Computed values

| crystal | case | functional | remark | result |
|---|---|---|---|---|
| interfacial diffusion of Nb at the Mo(110)/TiN(111) coincidence interface with Ti-terminated TiN | 14:13 lattice match, 0.8° rotation, strains of 0.2% and -2.7% in TiN | RPBE | the same calculation in r2SCAN missed its lab check; an idealized interface | substitutional niobium energy relative to the most stable niobium state there 0.00 eV; excess energy of the Nb_Mo–V_Mo defect complex over the most favorable Nb state there 2.58 eV |
| Nb atom migration along the coincidence-matched Rh(111)/TiN(111) heterointerface with Ti-terminated TiN | 16:13 lattice match, 13.9° rotation, strains of -0.4% and -0.4% in TiN | r²SCAN | this method missed its lab check; an idealized interface | substitutional niobium energy relative to the most stable niobium state there 0.00 eV |